Calculated properties

| Compound | System | Theory | Remark | ⁷¹Ga quadrupole coupling constant (C_Q) [MHz] |
|---|---|---|---|---|
| amorphous-phase InGaZnO4 | Ga atom (bonded to 4 O; 3.85 Å from the defect) at an O vacancy (charge 0; the missing O was bonded to 3 In and 1 Zn; nearest metals In at 1.5 Å, In at 2.0 Å, In at 2.4 Å, Zn at 2.5 Å and Zn at 3.1 Å) | HSE06 on r2SCAN geometries | such values missed their lab check; a learned potential made the glass | -11.2 |